First-principles data

[WC] In2NAs (Pmc21), neutral In vacancy (site 1 of 2), 32-atom cell: DOS near E_F (about ±0.4 eV) = 0.303 states/eV per atom
[DFT (PBEsol)] Sc2Fe3Si (scandium iron silicide) (No. 194): DOS near E_F (about ±0.4 eV) = 0.794 states/eV per atom, spin polarization near the Fermi level = -4.96 %, largest atomic spin magnetic moment = 1.440 μ_B
[MS1] Hf5MoSi4 (hafnium molybdenum silicide) (No. 83), neutral Mo_i, 30-atom supercell: DOS near E_F (about ±0.4 eV) = 0.448 states/eV per atom
[optPBE-vdW] η-Fe5Si3: DOS near E_F (about ±0.4 eV) = 0.902 states/eV per atom, spin polarization near the Fermi level = -28.05 %, largest atomic spin magnetic moment = 1.641 μ_B [experimental value: ordered moment 1.55 μB (Mn5Si3 type, for Fe, other of two inequivalent Fe sites)]
[DFT (LDA)] Zr4GaPN2 (No. 187), neutral P_i, 32-atom supercell: DOS near E_F (about ±0.4 eV) = 0.334 states/eV per atom
[DFT (r2SCAN)] LaTiPO (P4/nmm), Y substituting for La, 1 in 8: DOS near E_F (about ±0.4 eV) = 0.448 states/eV per atom
[rVV10] PdGeSe4 (No. 2), As_Ge, 1 of 6 replaced: DOS near E_F (about ±0.4 eV) = 0.427 states/eV per atom
[hybrid DFT (HSE06)] AuAl (Pnma), Ag substituting for Au, 6.25% Ag (remark: doubtful: the cells may differ in a second way, such as a distortion that only some of them made, so their differences needn't come from the stated change): DOS near E_F (about ±0.4 eV) = 0.196 states/eV per atom